manganese niobium antimonide (Mn2NbSb) in I4/mmm, tetragonal; r²SCAN; shear modulus: 36 GPa; Young's modulus: 95 GPa
titanium niobium telluride (Ti2Nb3Te4) in C2/m, monoclinic, no spin; r²SCAN; formation energy: -0.6 eV per atom